Simulation summary

According to TASK, CdAlBiSe [#160] has an electron effective mass of 0.09 mₑ.
At the HISS level, Cd$_{2}$MnSe$_{3}$ [#186] (remark: not the ground state) shows an electron effective mass of 0.14 mₑ.
According to GGA-PBEsol, Zn$_{6}$Se$_{2}$Te$_{3}$S [#1] has an electron effective mass of 0.10 mₑ.
At the r²SCAN level, Ge2SSe2Sn2Te [No. 8] (remark: doubtful: the gap is so narrow that the bands may be inverted) shows an electron effective mass of 0.21 mₑ.
According to BEEF-vdW, RbCuTe [#194] has an electron effective mass of 0.09 mₑ.
According to r²SCAN, Li$_{2}$ZnSnS$_{3}$Se [#1] has an electron effective mass of 0.37 mₑ.
According to HSE, Pb3ZnS3Te [Pm] has an electron effective mass of 0.60 mₑ.
At the optPBE-vdW level, Ba$_{4}$Tl$_{3}$InBi$_{4}$ [#8] (remark: doubtful) shows an electron effective mass of 0.25 mₑ.
At the r²SCAN level, CaGa$_{2}$Te$_{4}$ [#111] shows an electron effective mass of 0.18 mₑ.
At the r²SCAN level, Li$_{6}$AsBi [#187] shows an electron effective mass of 0.29 mₑ.
At the LDA level, K$_{3}$VSe$_{4}$ [#217] shows an electron effective mass of 0.87 mₑ.
At the r²SCAN level, Li$_{2}$BaSe$_{2}$ [#164] shows an electron effective mass of 0.63 mₑ.